Calculated properties

formula & system & functional & remark & lowest principal elastic dipole moment at charge 0 (positive sign: defect expands the lattice) [eV] & P_2 (q = 0), elastic dipole tensor eigenvalue with P_1 ≤ P_2 ≤ P_3 (positive for expansion) [eV] & maximum eigenvalue of the elastic dipole tensor P_ij for q = 0 (positive = expansive) [eV] \\
\hline
α-quartz silica & Mg-S pair (Mg(Si)–S(O)), lowest-energy configuration for each charge state & HSE & not checked against measurements & -9.7 & 2.8 & 12.5 \\